* Pd2GeSi (P21/m): DFT-PBEsol density of states within about 0.2 eV of the Fermi level 0.258 states/eV per atom